First-principles data

CHOH adsorbed on Rh(111) precovered with 3.0 CH2CHCH2 per nm², 1.01 nm² cell; rev-vdW-DF2; d_min(C–Rh), adsorbate C to surface Rh 2.02 angstrom; adsorbate C–H bond length 1.11 angstrom; adsorbate C–O bond length 1.38 angstrom; adsorbate O–H bond length 0.99 angstrom